DFT results

formula; symmetry; theory; remark; result
In3GaSb4; R3m; DFT (r2SCAN); without LO-TO splitting; highest Γ-point phonon frequency 207 1/cm
GePtO4; I41md; DFT (r2SCAN); -; electron effective mass m* 0.46 m_e